Computed values

C on O's site with added F near the interface of amorphous SiO2 on amorphous InGaZnO4, 5.4 Å into the amorphous InGaZnO4 from interface 1 by HSE06 (remark: one site in one model; a metastable level; the glass itself may hold the carrier; includes a wider rearrangement of the stack; an unsure charge correction; this method missed its lab check) => thermodynamic transition level ε(+4/+3) relative to the valence band maximum of amorphous InGaZnO4 0.79 eV